Computed values

We ran r²SCAN on SrCaCd2Pb2 [P3m1] and found that its optical reflectivity R at 450 nm is 65 %, its optical reflectivity R at 550 nm is 68 %, its optical reflectivity R at 633 nm is 65 % and its optical reflectivity R at 650 nm is 63 %.
When IrMg₃Sr [P4/nmm] is calculated with r²SCAN, the optical reflectivity R at 450 nm is 47 %, the optical reflectivity R at 550 nm is 44 %, the optical reflectivity R at 633 nm is 40 % and the optical reflectivity R at 650 nm is 38 %.
We ran r²SCAN on SnAgPt₂ [P4/mmm] and found that its optical reflectivity R at 450 nm is 50 %, its optical reflectivity R at 550 nm is 52 %, its optical reflectivity R at 633 nm is 56 % and its optical reflectivity R at 650 nm is 57 %.
We ran r2SCAN+rVV10 on Ni5SbSe2 [I4/mmm] and found that its optical reflectivity R at 450 nm is 45 %, its optical reflectivity R at 550 nm is 61 %, its optical reflectivity R at 633 nm is 61 % and its optical reflectivity R at 650 nm is 60 %.
When AuCu₅Ge₂ [I4/mmm] is calculated with r²SCAN, the optical reflectivity R at 450 nm is 47 %, the optical reflectivity R at 550 nm is 59 %, the optical reflectivity R at 633 nm is 82 % and the optical reflectivity R at 650 nm is 84 %.
We ran r²SCAN on TiTa2W3 [P4/mmm] and found that its optical reflectivity R at 450 nm is 48 %, its optical reflectivity R at 550 nm is 46 %, its optical reflectivity R at 633 nm is 50 % and its optical reflectivity R at 650 nm is 52 %.
We ran r²SCAN on MoTi₂Ge₂ [P4/mbm] and found that its optical reflectivity R at 450 nm is 53 %, its optical reflectivity R at 550 nm is 50 %, its optical reflectivity R at 633 nm is 50 % and its optical reflectivity R at 650 nm is 50 %.
We ran r²SCAN on Pd6Ge2P [P-62m] and found that its optical reflectivity R at 450 nm is 53 %, its optical reflectivity R at 550 nm is 60 %, its optical reflectivity R at 633 nm is 59 % and its optical reflectivity R at 650 nm is 58 %.
We ran r²SCAN on AgSeS [P2/m] and found that its optical reflectivity R at 450 nm is 13 %, its optical reflectivity R at 550 nm is 30 %, its optical reflectivity R at 633 nm is 40 % and its optical reflectivity R at 650 nm is 42 %.
We ran r²SCAN on SnInZn₂Ir₄ [P4/mmm] and found that its optical reflectivity R at 450 nm is 46 %, its optical reflectivity R at 550 nm is 51 %, its optical reflectivity R at 633 nm is 49 % and its optical reflectivity R at 650 nm is 49 %.
When VNi9Al2 [P4/mmm] is calculated with r²SCAN, the optical reflectivity R at 450 nm is 65 %, the optical reflectivity R at 550 nm is 68 %, the optical reflectivity R at 633 nm is 68 % and the optical reflectivity R at 650 nm is 69 %.
When Ba₄Se₃Br [I4/mmm] is calculated with r2SCAN+rVV10, the optical reflectivity R at 450 nm is 13 %, the optical reflectivity R at 550 nm is 9 %, the optical reflectivity R at 633 nm is 5 % and the optical reflectivity R at 650 nm is 5 %.